compound, symmetry, case, method, remark, result
SnCl3Br, Pmn21, -, rev-vdW-DF2, -, hole mass (harmonic mean over directions) 1.973 m_e
tetrafluorosilane (SiF4), #15, -, PBEsol+D3(BJ), doubtful, hole mass (harmonic mean over directions) 6.745 m_e
YInOS2, P4/nmm, -, OFR2, -, hole mass (harmonic mean over directions) 0.741 m_e
pyrite-type GeN2, Pa-3, +1% biaxial strain in the (001) plane, r²SCAN, -, "hole mass (harmonic mean over directions) 0.517 m_e; energy relative to the unstrained cell 2.913 meV/atom; mean in-plane stress, positive in tension 5.835 GPa"
ordered Rb0.5Li0.5AgSe, #12, -, GGA-PBEsol, -, hole mass (harmonic mean over directions) 0.601 m_e; shear modulus (Hill average) 6.83 GPa; Young's modulus (Hill average) 17.01 GPa; Poisson's ratio (Hill average) 0.246; longitudinal speed of sound in a polycrystal 2.181 km/s
MgMoN2, #194, +1% uniaxial strain along [11-20], GLLB-SC, -, hole mass (harmonic mean over directions) 0.447 m_e
C10H10O4S2, #2, at 4 GPa, rVV10, -, hole mass (harmonic mean over directions) 1.191 m_e
lutetium hafnate (Lu2Hf2O7), #12, -, GGA-PBEsol, -, hole mass (harmonic mean over directions) 1.656 m_e; median energy of the optical transitions 8.883 eV
carbon diselenide (CSe2), #205, at 1.5 GPa, rVV10, -, hole mass (harmonic mean over directions) 0.845 m_e
palmierite-type Ba3Nb2O8, R-3m, +1% biaxial strain in the (0001) plane, r²SCAN, -, "hole mass (harmonic mean over directions) 1.866 m_e; energy relative to the unstrained cell 0.790 meV/atom; mean in-plane stress, positive in tension 0.966 GPa"
Ni2VTaO6, R3, -, r²SCAN, -, hole mass (harmonic mean over directions) 2.900 m_e; largest spin moment on one atom 1.636 μB
CH4N2Te, P21212, -, optB88-vdW, -, hole mass (harmonic mean over directions) 0.924 m_e
BSiAsN4, #146, -, r²SCAN, -, hole mass (harmonic mean over directions) 1.309 m_e
BeZn4Se5, #82, on the lattice of BeCd4Se5, GLLB-SC, -, hole mass (harmonic mean over directions) 0.287 m_e
ordered H3In0.5Ga0.5NF3, #8, -1% biaxial strain in the (001) plane, r²SCAN, doubtful, hole mass (harmonic mean over directions) 4.092 m_e
SrPbSn2O6, #132, -, LMBJ, -, hole mass (harmonic mean over directions) 1.242 m_e
ordered In0.2Al0.8As0.8Sb0.2, #119, +1.6% biaxial strain in the (001) plane, r²SCAN, -, "hole mass (harmonic mean over directions) 0.220 m_e; energy relative to the unstrained cell 4.000 meV/atom; mean in-plane stress, positive in tension 1.574 GPa"
ordered Mg0.5Zn0.5O, #156, "+3% uniaxial strain along [11-20], other dimensions held", rSCAN, doubtful, hole mass (harmonic mean over directions) 0.852 m_e
Cd3GeS3Te, #38, -, r²SCAN, -, hole mass (harmonic mean over directions) 0.662 m_e; median energy of the optical transitions 4.473 eV
Pb7S6Se, #148, -, mBEEF, doubtful, hole mass (harmonic mean over directions) 0.153 m_e
Cd3Hg3SSe5, P3m1, -, mTASK, -, hole mass (harmonic mean over directions) 0.215 m_e
CH3GeNO, #62, -, rVV10, -, hole mass (harmonic mean over directions) 2.675 m_e
IBr3, P-1, at 4 GPa, r2SCAN+D3(BJ), -, hole mass (harmonic mean over directions) 1.679 m_e
KTlI2, #166, -, GLLB-SC, -, hole mass (harmonic mean over directions) 1.267 m_e
Ga4SiC4, #186, -, TASK, -, hole mass (harmonic mean over directions) 0.546 m_e
ordered GaP0.6As0.4, #5, -, GGA-PBEsol, -, hole mass (harmonic mean over directions) 0.160 m_e
beryllium telluride (BeTe), #216, +0.8% biaxial strain in the (111) plane, LDA, -, hole mass (harmonic mean over directions) 0.293 m_e
CaZn5O6, P3m1, -, BLYP, -, hole mass (harmonic mean over directions) 0.885 m_e
C2N2S3, #62, -, rev-vdW-DF2, doubtful, hole mass (harmonic mean over directions) 2.248 m_e
ordered Cd0.75Mg0.25S0.5Te0.5, #160, -, r2SCAN+rVV10, -, hole mass (harmonic mean over directions) 0.310 m_e
magnesium polonide (MgPo), #216, -, LDA (VWN), -, hole mass (harmonic mean over directions) 0.206 m_e
CdBH5, #15, "-1.5% biaxial strain in the (001) plane, other dimensions held", r²SCAN, -, hole mass (harmonic mean over directions) 0.895 m_e